Computed values

compound, space group, case, method, remark, result
Cr3Al4, I4/mmm, "(100) surface, 4.5 Å film", PET-OMat-S (machine-learned potential), -, surface formation energy 2.08 J m⁻²
InGaSe3, P21/m, "Mg substituting for In, 1 in 8", rVV10, -, a-axis length 6.938 Å; b-axis lattice constant 3.949 Å; lattice parameter c 10.61 Å; average distance from the dopant site to its 5 nearest neighbors 2.708 Å; volumetric strain based on volume per atom -1.417 %
Rb2Pt3S4, "Fmmm, no. 69", "neutral missing platinum atom (site 2 of 2), 36-atom cell", r²SCAN, -, theoretical largest energy gap near the Fermi level 1.296 eV; theoretical gap between the highest occupied and lowest unoccupied levels 0.068 eV
stannite Cu2HgSiTe4, -, "platinum atom occupying a copper lattice site, 1 in 8", GGA-PBEsol, -, theoretical gap between the highest occupied and lowest unoccupied levels 0.000 eV
Al2Te2ClI, "Cm, no. 8", "neutral missing tellurium atom (site 2 of 2), 36-atom cell, from the pure elements", rVV10, -, E_f 2.40 eV
BaYP2O8, "P-3m1, no. 164", "silicon atom occupying a phosphorus lattice site, 1 in 6", HSE, -, density of electronic states g(E) within roughly 0.4 eV on either side of the Fermi level 0.563 states/eV per atom
WCrB, "Immm, no. 71", -, HSE, doubtful: it includes the strain energy of another functional's geometry, enthalpy of formation 0.02 eV per atom
perovskite barium metastannate, -, "cerium atom occupying a barium lattice site, 1 in 8", r²SCAN, doubtful, substitutional energy -0.17 eV
YPd2Al3, "P6/mmm, no. 191", "cadmium atom occupying an aluminum lattice site, 1 in 18", HSE, -, substitutional energy 1.08 eV
MgLa2Sn9, "P4/mmm, no. 123", "neutral magnesium-on-lanthanum antisite defect, 24-atom cell, from the pure elements", GGA-PBEsol, -, E_f 2.32 eV
SrCa2Zn3(101) surface, "P4/mmm, no. 123", 10.5 Å film, optB88-vdW, -, density of electronic states g(E) within roughly 0.2 eV on either side of the Fermi level 0.581 states/eV per atom
CdHg3ZnTe5, Imm2, -, r²SCAN, -, volume per atom 34.0 Å^3/atom
Y2Pd3Pt3Si, P1, -, SOGGA11, -, density of electronic states g(E) within roughly 0.4 eV on either side of the Fermi level 0.311 states/eV per atom
CaPdCd, "Pnma, no. 62", "neutral calcium-on-cadmium antisite defect, 24-atom cell, from the pure elements", GGA-PBEsol, -, E_f 0.30 eV
pentatitanium trisilicide, "P63/mcm, no. 193", "indium atom occupying a titanium lattice site (15-fold site), 1 in 20", r2SCAN+SOC, -, density of electronic states g(E) within roughly 0.4 eV on either side of the Fermi level 0.656 states/eV per atom
Mn2AlZn, "P4/mmm, no. 123", -, PBEsol+DMFT, -, largest long-lived d-shell local moment in the paramagnetic state 2.863 μ_B; maximum instantaneous local moment of a d shell 3.172 μ_B